Computed values

compound; symmetry; system; method; remark; energy gap Eg at the strain of maximum r2SCAN stress [eV]
cubic GaSb; F-43m, #216; in shear on (111) along [-1-12], other stresses relaxed; HSE06 on r2SCAN geometries; on a coarse k-mesh that may miss the band edges; 0.00
cubic BP; F-43m, #216; in shear on (111) along [-1-12], other stresses relaxed; DFT-r2SCAN; on a coarse k-mesh that may miss the band edges; 0.00